Calculated properties

Ba3FeRuO8 (space group R3m) by CHGNet 0.3.0 (machine-learned potential) (remark: doubtful: the cell and its end members may not have kept one structure) => formation energy referenced to the R-3m phases of Ba3Fe2O8 and Ba3Ru2O8 -81.32 meV/atom